Formula & Space group & System & Theory & Remark & Largest spin moment on one atom [μB] \\
\hline
rhombohedral O3SbTi & R3m, no. 160 & (11-20) surface, 8.5 Å film & r2SCAN & - & 0.459 \\
ilmenite NiTiO3 & R-3 & (0001) surface, 4.5 Å film & PBEsol & doubtful & 1.469 \\